| Crystal | Symmetry | Case | Theory | Result |
|---|---|---|---|---|
| SnF4(001) surface | - | top Sn atom (originally bonded to 6 F) carrying 3 OCH3 (the surface has 3 F fewer), 1.65 nm² supercell | r2SCAN+rVV10 | Bader charge on Sn 2.69 e; net Bader charge of all ligands -1.72 e; outward movement of the Sn atom 0.38 angstrom; minimum bond length of the Sn atom to the surface 2.12 angstrom; number of surface bonds retained by the Sn atom 2 |
| Al4Sb3As | P-43m | Sn(As) center, atomically ordered alloy | r2SCAN+rVV10 | Q_Bader(Sn), q = 0 -1.61 e; Q_Bader(Sn), q = -1 -1.89 e |